A neutral Sc vacancy in ScAuIn (space group P-62m) (27-atom cell) was studied in r²SCAN, where its density of states N(E) averaged over approximately EF ± 0.4 eV equals 0.425 states/eV per atom.
Ti₃W₃Al₂C₄ (space group P3m1, trigonal) was studied in PBEsol, where its density of states N(E) averaged over approximately EF ± 0.4 eV equals 0.450 states/eV per atom, its Hill-averaged shear modulus GH equals 138.2 GPa, its E_VRH equals 341.1 GPa, its second-order elastic constant C11 equals 399.4 GPa, its second-order elastic constant C12 equals 121.0 GPa and its second-order elastic constant C13 equals 131.8 GPa.